Calculated properties

When MnCoO2 (P3m1, trigonal) is calculated with r2SCAN+U, the mass per unit volume is 4.81 g/cm³ and the energy relative to competing phases is 18 meV atom⁻¹. When Mo2LaCsO8 (P4/nnc, tetragonal) is calculated with r2SCAN, the E_f is -2.64 eV/atom. We ran HSE06 on TlNaO2 (R-3m, rhombohedral) and found that its calculated band gap Eg is 1.84 eV. We ran r2SCAN+rVV10 on NiAs-type TiSe and found that its total magnetic moment per atom is 0.00 Bohr magnetons per atom. When paraelectric SbSI (Pnma) is calculated with r2SCAN+D4 with independent particles and HSE06's gap, the spread in the absorption edge across light polarizations is 0.12 eV. When SnZnAg2S4 (I-4, tetragonal) is calculated with r2SCAN, the total magnetic moment per atom is 0.00 Bohr magnetons per atom. When IrHf3 (I-42m, tetragonal) is calculated with r2SCAN, the volume per atom is 20.1 A^3/atom. When AgGeCl3 (R-3, rhombohedral) is calculated with PBE, the mass per unit volume is 3.48 g/cm³, the energy relative to competing phases is 54 meV atom⁻¹ and the atomisation energy per atom is 2.79 eV/atom. When GaHg3OF7 (P3m1, trigonal) is calculated with an optimally tuned hybrid (PBE-based), the SR exact-exchange weight from optimal tuning is 16.8 % and the ⟨r²⟩ − ⟨r⟩² of the Wannier function used for tuning is 1.26 Å². We ran GW (G0W0@r2SCAN) on HfLi2K2Te4 (C2/m, monoclinic) (start: r²SCAN) and found that its calculated band gap Eg is 1.60 eV. We ran r2SCAN+rVV10 on ZnPb2O2I2 (C2/m, monoclinic) (remark: without LO-TO splitting) and found that its highest-frequency Γ mode without LO–TO splitting is 543 cm⁻¹. When Pt2SrB2C (I4/mmm, tetragonal) is calculated with r2SCAN, the mass per unit volume is 10.52 g/cm³, the energy relative to competing phases is 37 meV atom⁻¹, the atomisation energy per atom is 6.09 eV/atom and the D(EF) is 0.13 per eV per atom. We ran r2SCAN+rVV10 on AgRbSe (Cmcm, orthorhombic) and found that its volume per atom is 31.1 A^3/atom. We ran r2SCAN+rVV10 on cristobalite-like BPO4 and found that its mass per unit volume is 2.85 g/cm³, its energy relative to competing phases is -182 meV atom⁻¹ and its atomisation energy per atom is 6.06 eV/atom. In the lab, it shows a density of 2.81 g/cm³. We ran r2SCAN on TcMgB4 (Pmmm, orthorhombic) (remark: the magnetic order is undecided) and found that its total magnetic moment per atom is 0.08 Bohr magnetons per atom. When Cd2SnSe4 (P-42m) is calculated with DD-RSH-CAM with spin-orbit coupling, the calculated DD-RSH-CAM direct–fundamental gap difference Eg,dir − Eg is 0.00 eV.